{"formula": "α-CsPbI3", "sg": "Pm-3m", "xc": "DFT (r2SCAN)", "Hill shear modulus [GPa]": 7.84, "VRH Young's modulus [GPa]": 20.35, "elastic stiffness c11 [GPa]": 40.52, "elastic stiffness c12 [GPa]": 4.88, "elastic stiffness c44 [GPa]": 4.19}
{"formula": "Pd2LiAg3H4", "sg": "Amm2, No. 38", "xc": "PET-OMat-S (machine-learned potential)", "Hill shear modulus [GPa]": 19.07, "VRH Young's modulus [GPa]": 52.90}
{"formula": "ordered Mg0.5Zn0.5O", "sg": "Cm, No. 8", "xc": "PET-MAD-S 1.6 (machine-learned potential)", "Hill shear modulus [GPa]": 45.13, "VRH Young's modulus [GPa]": 121.5}
{"formula": "Zn2HgS3", "sg": "P3m1, No. 156", "xc": "Stillinger-Weber (force field)", "Hill shear modulus [GPa]": 27.03, "VRH Young's modulus [GPa]": 73.33, "elastic stiffness c11 [GPa]": 127.5, "elastic stiffness c12 [GPa]": 65.49, "elastic stiffness c13 [GPa]": 63.39, "elastic stiffness c33 [GPa]": 126.1}
{"formula": "GaCo6InN2", "sg": "P4/mmm", "xc": "PET-OMat-S (machine-learned potential)", "Hill shear modulus [GPa]": 85.00, "VRH Young's modulus [GPa]": 221.4, "elastic stiffness c11 [GPa]": 320.0, "elastic stiffness c12 [GPa]": 116.6, "elastic stiffness c13 [GPa]": 119.2, "elastic stiffness c33 [GPa]": 333.7}
{"formula": "Sr3ZrRuO7", "sg": "I4mm, No. 107", "xc": "SevenNet-0 (machine-learned potential)", "Hill shear modulus [GPa]": 58.85, "VRH Young's modulus [GPa]": 152.6, "elastic stiffness c11 [GPa]": 226.1, "elastic stiffness c12 [GPa]": 56.60, "elastic stiffness c13 [GPa]": 83.26, "elastic stiffness c33 [GPa]": 227.1}
{"formula": "Al3P2As", "sg": "I-4m2, No. 119", "xc": "GFN1-xTB (tight binding)", "Hill shear modulus [GPa]": 34.77, "VRH Young's modulus [GPa]": 89.36, "elastic stiffness c11 [GPa]": 123.7, "elastic stiffness c12 [GPa]": 30.69, "elastic stiffness c13 [GPa]": 53.97, "elastic stiffness c33 [GPa]": 98.60}
{"formula": "Ca2TiSnO6", "sg": "P4/mmm, No. 123", "xc": "SevenNet-0 (machine-learned potential)", "Hill shear modulus [GPa]": 89.89, "VRH Young's modulus [GPa]": 227.7, "elastic stiffness c11 [GPa]": 279.5, "elastic stiffness c12 [GPa]": 121.0, "elastic stiffness c13 [GPa]": 87.91, "elastic stiffness c33 [GPa]": 309.1}
{"formula": "In2BiSe4", "sg": "P4/nnc", "xc": "SevenNet-l3i5 (machine-learned potential)", "Hill shear modulus [GPa]": 9.79, "VRH Young's modulus [GPa]": 24.32, "elastic stiffness c11 [GPa]": 29.09, "elastic stiffness c12 [GPa]": 2.61, "elastic stiffness c13 [GPa]": 8.13, "elastic stiffness c33 [GPa]": 54.54}
{"formula": "FeCoNi2", "sg": "Pmma, No. 51", "xc": "EAM (force field)", "Hill shear modulus [GPa]": 63.93, "VRH Young's modulus [GPa]": 169.2, "Hill-averaged Poisson ratio": 0.323, "longitudinal sound velocity v_l (polycrystalline) [km s⁻¹]": 5.322, "v_t (polycrystal) [km s⁻¹]": 2.720, "Θ_D (elastic) [K]": 406.1}
{"formula": "Sn4PbGeS6", "sg": "C2/m, No. 12", "xc": "PET-OMAD-S (machine-learned potential)", "Hill shear modulus [GPa]": 24.83, "VRH Young's modulus [GPa]": 65.02, "Hill-averaged Poisson ratio": 0.309, "longitudinal sound velocity v_l (polycrystalline) [km s⁻¹]": 3.992, "v_t (polycrystal) [km s⁻¹]": 2.098, "Θ_D (elastic) [K]": 244.8}
{"formula": "B2 IrAl", "sg": "Pm-3m, No. 221", "xc": "SevenNet-0 (machine-learned potential)", "Hill shear modulus [GPa]": 30.02, "VRH Young's modulus [GPa]": 86.41, "elastic stiffness c11 [GPa]": 258.1, "elastic stiffness c12 [GPa]": 226.1, "elastic stiffness c44 [GPa]": 45.75, "Hill-averaged Poisson ratio": 0.439}